Calculated properties

Q: What does LDA give for Mn solutes at the symmetric Σ11 (113)[1-10] tilt boundary in fcc Ir (substituting for Ir, 2.72 solute atoms per nm²)?
A: The magnetic moment at the Mn solute site is 2.44 μ_B.

Task: estimate the r2SCAN result for RuAl (CsCl structure) Σ3 (112)[1-10] STGB containing Mn substituted for Al (1.15 solute atoms per nm²) (remark: the functionals differ on the solute's moment).
Answer: magnetic moment at the Mn solute site 3.00 μ_B